{"compound": "FrPb2F5", "space_group": "I4/mmm", "method": "r2SCAN+rVV10", "minimum Pb–F interatomic distance [angstrom]": 2.34, "minimum Fr–F interatomic distance [angstrom]": 3.07}
{"compound": "HfTe", "space_group": "P4/nmm", "method": "r2SCAN+rVV10", "minimum Hf–Te interatomic distance [angstrom]": 2.93}
{"compound": "Th3N4", "space_group": "R-3m", "method": "r2SCAN", "minimum Th–N interatomic distance [angstrom]": 2.31}
{"compound": "SrTeO3·H2O", "space_group": "P21/c", "method": "r2SCAN+rVV10", "minimum H–O interatomic distance [angstrom]": 0.99, "minimum Te–O interatomic distance [angstrom]": 1.87, "minimum Sr–O interatomic distance [angstrom]": 2.50}
{"compound": "La2Hf2O7 pyrochlore", "method": "r2SCAN", "minimum Hf–O interatomic distance [angstrom]": 2.09, "minimum La–O interatomic distance [angstrom]": 2.33}
{"compound": "CrI2Cl", "space_group": "C2/m", "method": "r2SCAN+U+rVV10", "minimum Cr–Cl interatomic distance [angstrom]": 2.38, "minimum Cr–I interatomic distance [angstrom]": 2.72}
{"compound": "Ge3F8", "space_group": "P21/c", "method": "r2SCAN+rVV10", "minimum Ge–F interatomic distance [angstrom]": 1.77}
{"compound": "BaSn2Sb2", "space_group": "R-3m", "method": "r2SCAN+rVV10", "minimum Sn–Sb interatomic distance [angstrom]": 2.97, "minimum Ba–Sb interatomic distance [angstrom]": 3.47}
{"compound": "CaPb3Br8", "space_group": "R-3m", "method": "r2SCAN+rVV10", "minimum Ca–Br interatomic distance [angstrom]": 2.91, "minimum Pb–Br interatomic distance [angstrom]": 3.03}
{"compound": "In3SbTe2", "space_group": "Immm", "method": "r2SCAN+rVV10", "minimum In–Sb interatomic distance [angstrom]": 3.00, "minimum In–Te interatomic distance [angstrom]": 3.05}
{"compound": "sulvanite-type Cu3NbS4", "method": "r2SCAN", "minimum Nb–S interatomic distance [angstrom]": 2.31, "minimum Cu–S interatomic distance [angstrom]": 2.35}
{"compound": "SbSeI", "space_group": "P21/m", "method": "r2SCAN+rVV10", "minimum Sb–Se interatomic distance [angstrom]": 2.67, "minimum Sb–I interatomic distance [angstrom]": 3.16}
{"compound": "Cd(SH)Br", "space_group": "P63mc", "method": "r2SCAN+rVV10", "minimum H–S interatomic distance [angstrom]": 1.35, "minimum Cd–S interatomic distance [angstrom]": 2.60, "minimum Cd–Br interatomic distance [angstrom]": 2.91}
{"compound": "CuMg2V2O8", "space_group": "P21/c", "method": "r2SCAN", "minimum V–O interatomic distance [angstrom]": 1.66, "minimum Cu–O interatomic distance [angstrom]": 1.94, "minimum Mg–O interatomic distance [angstrom]": 2.02}
{"compound": "TiO2(B)", "space_group": "C2/m", "method": "r2SCAN", "minimum Ti–O interatomic distance [angstrom]": 1.76}
{"compound": "Zr2GeAsTe2", "space_group": "P-4m2", "method": "r2SCAN+rVV10", "minimum Ge–As interatomic distance [angstrom]": 2.67, "minimum Zr–Ge interatomic distance [angstrom]": 2.82, "minimum Zr–Te interatomic distance [angstrom]": 2.99}